formula	system	theory	d_min(C–Ru), adsorbate C to surface Ru [Å]	d_min(H–Ru), adsorbate H to surface Ru [Å]	longest C–H bond in the adsorbed species [Å]	length of the longest C-C bond within the adsorbed species [Å]
dmpd adsorbed on Ru(10-11)	dmpd: 2,4-dimethylpentadienyl	rev-vdW-DF2	2.13	1.92	1.17	1.51